Simulation summary

When one NO molecule on free-standing nanoporous monolayer h-BN (one six-atom ring removed, 6 rim atoms each terminated by one H) is calculated with HSE06-D3(BJ) on r²SCAN+rVV10 geometries (remark: r2SCAN+rVV10 missed its lab check on the few such cases measured; bonds of the sheet break open; the molecule pulls one of the sheet's atoms from its place; one such state, which may not be the lowest), the energy relative to the free gas (dissociated and chemisorbed) is -1.43 eV.
We ran RPBE-D3(0) on r²SCAN+rVV10 geometries on one N2 molecule on free-standing graphene with a six-atom hole (one ring) whose 6 rim atoms are replaced by O (remark: r2SCAN+rVV10 missed its lab check on the few such cases measured; partly strain, at r2SCAN+rVV10's lattice constant) and found that its energy of the penetration transition state with respect to the free gas is 0.239 eV and its ΔE‡ for passage through the sheet from the physisorption well is 0.367 eV.